Simulation summary

ilmenite-type SnCaO₃, Sn self-interstitial by DFT-HSE06 (remark: further charges may be stable) => ε(+4/+2) − E_v 2.92 eV, E_c − ε(+4/+2) 1.88 eV, ε(+2/0) − E_v 3.80 eV, E_c − ε(+2/0) 0.99 eV
triclinic C₁₀H₂₀CaN₂O₈S₂(011) surface (P-1), terminated by O over 2 H, from the bulk band edges by DFT-HSE06 => IP 7.71 eV
c-BN, N monovacancy complexed with S replacing N by PBE0 (remark: S_N–v_N can rearrange into a lower defect; v_N can rearrange into a lower defect) => binding energy for (S_N-V_N)⁺² formed from S_N⁺¹ + V_N⁺¹ (isolated defects minus complex) -0.21 eV, binding energy for (S_N-V_N)⁺¹ formed from S_N⁺¹ + V_N⁰ (isolated defects minus complex) 1.15 eV
Sr2ZnWO6 (P21/c), Li on Zn's site by r2SCAN with HSE06 band edges (remark: The perfect crystal gains by a distortion that a defect or a carrier set off in another calculation, so it is probably unstable at 0 K, and these numbers are for the undistorted form) => number of unpaired electrons (q = +2) 1, number of unpaired electrons (q = +1) 0.00, number of unpaired electrons (q = -1) 0.00
MnCo3 (P-6m2), (10-11) surface, ending in Co over Co and Mn and, on the other side, ending in Co over Mn by DFT-r2SCAN => avg. surface energy γ_s 1.83 J/m2, average isotropic surface stress (positive = tensile) -0.2 N/m
orthorhombic MoHfN₂ (Pnma), Al in dilute solid solution by DFT-r2SCAN (remark: it replaces Hf) => dissolution enthalpy under solute-saturated conditions 1.75 eV, volume change -1.8 Å³ per solute atom
CeCo2Si2 (I4/mmm), (001) surface, ending in Ce over Si by DFT-r2SCAN => work function φ 2.36 eV
orthorhombic Ca₇LiGe₃H₃ (Pnma), Ca monovacancy, crystallographic site 8d, x/a = 0.09, y/b = 0.11, z/c = 0.94 by r2SCAN with HSE06 band edges (remark: further charges may be stable) => number of unpaired electrons (q = -1) 1, number of unpaired electrons (q = -2) 0.00